SiH₃OCH₃ surface species on a TaSi₂(101̄2) slab with silicon termination | optB88-vdW//rev-vdW-DF2 (remark: the same calculation in rev-vdW-DF2 missed its lab check) | energy of adsorption (negative = exothermic) -1.10 eV | E_f (vs. CH₄(g), H₂O(g), SiH₄(g), H₂(g)) -0.69 eV
TiN(111), with a full layer of NH in the places of the next N, reaction N-H* + N-TiCl3* → (N)2TiCl2* + HCl (later ligand exchange; following N-H* + TiCl4 → N-TiCl3* + HCl; the grafted Ti is bonded to one N and two NH of the surface), 0.93 nm² cell | r2SCAN+rVV10 | formed Ti-N bond length in the final state (FS) 1.96 Å
Cl substituting for Co at the coincidence interface of Si-terminated CoSi2(111) with two sheets of graphene, substituting for Co 0.8 Å from the interface plane, one solute atom per 1.10 nm², matched at 3:7 surface cells, rotated by 10.9°, graphene strained by 0.1% and 0.1% | r2SCAN+rVV10 (remark: not checked against measurements; an idealized interface, with no sites tried inside the graphene; the solute relaxes over 1 Å off that site) | E_seg relative to a substitutional site in bulk CoSi₂ (negative if bound) -3.10 eV
tetragonal (P42/nmc) ZrO₂:Sr with Sr at a cation-site fraction of 3.12% and compensating V_O at an O-site fraction of 1.56%, in-plane cell vectors of the polar phase's (001) plane scaled by -3% biaxial strain, own orientation of lowest energy, one special quasi-random Zr₃₁SrO₆₃ cell | r²SCAN (remark: the same calculation in r2SCAN+rVV10 missed its lab check) | relative energy with respect to the ferroelectric Pca2_1 film -5.6 meV per formula unit
amorphous In-Ga-Zn-O (In:Ga:Zn = 3:1:1), O atom (bonded to 3 In and 1 Zn; 3.37 Å from the defect) at an O vacancy holding one H (charge +1; as H on metal; the missing O was bonded to 1 In and 3 Zn; nearest metals In at 2.0 Å, Zn at 2.1 Å, Zn at 2.2 Å, Zn at 2.7 Å and Zn at 3.2 Å) | LAK on r2SCAN geometries (remark: such values missed their lab check; a learned potential made the glass) | ¹⁷O quadrupolar coupling constant C_Q 2.37 MHz
peroxide O-O dimer (self-trapped holes, defect charge +2) in amorphous In-Zn-O (1:3 In:Zn), on atoms within a few Å of an O site at the VBM, initially bonded to Zn (1.93 Å), Zn (2.03 Å) and In (2.09 Å) | HISS (remark: a learned potential made the glass; not checked against measurements, and a related check on crystals missed; one site in one model) | (0/2+) charge transition level below the CBM 1.18 eV | (0/2+) charge transition level above the VBM 1.63 eV
clean Rh(111), surface Rh atom (bonded to 9 Rh, and to C and Si of the adsorbate; 0.2 Å above the adsorbate-free surface's top heavy atom; one of 2 alike) beside reacted SiMe3(NHSiMe3) (split into C4H13NSi2 (on Rh) and 2 × CH3 (on Rh)), areal coverage of 1.01 per square nanometer | r2SCAN ΔSCF on r2SCAN+rVV10 geometries (remark: its lab check passed, but had no case like this; other products may be lower) | Rh 3d5/2 BE (vs. E_F, one-point calibration to experiment) 307.35 eV | XPS chemical shift of Rh 3d5/2 from the substrate component 0.13 eV | initial-state term of ΔE_B(Rh 3d5/2) relative to the substrate line -0.23 eV | screening component of the substrate-referenced rhodium 3d5/2 binding-energy shift 0.36 eV
amorphous In-Ga-Zn-O (In:Ga:Zn = 1:3:2), O atom (bonded to 1 In, 1 Ga and 1 Zn; 3.62 Å from the defect) at interstitial H (charge -1; as a hydroxyl; nearest metals Ga at 2.4 Å, Zn at 2.7 Å, Ga at 2.9 Å, In at 3.1 Å and In at 3.2 Å) | r²SCAN (remark: such values missed their lab check; a learned potential made the glass; metals trap two of the electrons, and in HSE06 such forms are almost never as stable as charge +1; includes a lasting rearrangement of the glass) | ¹⁷O quadrupolar coupling constant C_Q 5.24 MHz | electric-field-gradient (EFG) asymmetry η 0.54
F/a-Al₂O₃ at 7.2 F atoms nm⁻², N atom (bonded to 3 Si, and to Al of the surface) of intact adsorbed trisilylamine, areal coverage of 0.90 per square nanometer | PBEsol ΔSCF on r2SCAN+rVV10 geometries (remark: its lab check passed, but had no case like this; one small patch, and a learned potential made the glass; the surface is metastable, as it has a lower form) | E_B(N 1s) (adsorbate-free surface E_vac = 0, calibrated to one experimental line) 405.33 eV
isolated Mo adatom at an Cu-alloyed close-packed step edge on Mo(110) (Cu in alternate edge sites) | transition-state theory on PBEsol with r2SCAN+rVV10's prefactor (remark: the same calculation in r2SCAN+rVV10 missed its lab check on barriers; the adatom is metastable, as it's lower once it enters or rearranges the surface; the added element's arrangement is assumed) | hop frequency per pathway along the bottom of the step at 25 °C 2.7 s⁻¹ | hop frequency per pathway along the bottom of the step at 100 °C 700 s⁻¹ | hop frequency per pathway along the bottom of the step at 250 °C 390000 s⁻¹ | hop frequency per pathway along the bottom of the step at 400 °C 1.3e+07 s⁻¹
PtF₅/Pt(111) adsorption system | rev-vdW-DF2 (remark: this method missed its lab check) | energy of adsorption (negative = exothermic) -3.57 eV | ΔE_f (vs. Pt(s), HF(g), H₂(g)) 4.29 eV
gas-phase reaction Hf(GeH3)(NMe2)3 → Hf(NMe2)3 + GeH3 | CCSD(T)//PBE0-D3(BJ) (remark: not checked against measurements) | BDE at 298 K 307.8 kJ/mol